platinum(II) sulfide (#84), boron incorporated on the platinum sublattice (site 1 of 3), 1 in every 16 substituted by MS-PBEl (remark: doubtful: it includes the strain energy of another functional's geometry) -> energy of substitution 2.7 eV